Computed values

Sn<sub>2</sub>PtS<sub>4</sub>Se<sub>2</sub> (space group No. 12), (100)-plane biaxial strain: +1% by r2SCAN50 → calculated smallest direct gap 3.929 eV
ZrSSe (space group P21/m) by DD-r2SCANH → calculated smallest direct gap 1.644 eV
Ga<sub>4</sub>AlP<sub>5</sub> (space group No. 82) by mBJ → calculated smallest direct gap 2.971 eV
Ga<sub>2</sub>AlP<sub>3</sub> (space group No. 156), (0001)-plane biaxial strain: +1% by DFT-HSE06 → calculated smallest direct gap 2.648 eV
K<sub>2</sub>TeBr<sub>4</sub>I<sub>2</sub> (space group No. 87), (001)-plane biaxial strain: +3%, cell clamped out of plane by DFT-HSE06 → calculated smallest direct gap 2.791 eV
BeZnSnSiP<sub>4</sub> (space group No. 82) by GLLB-SC → calculated smallest direct gap 2.083 eV
α-Bi<sub>2</sub>O<sub>3</sub>, (001)-plane biaxial strain: +0.8% by B3LYP → calculated smallest direct gap 4.033 eV [measured: unstrained Bi2O3 (β, tetragonal, P-421c): band gap = 2.58 eV]
Al<sub>3</sub>N<sub>2</sub>P (space group No. 156), applied [0001]–[11-20] shear of +1.5% by HISS (remark: doubtful) → calculated smallest direct gap 0.397 eV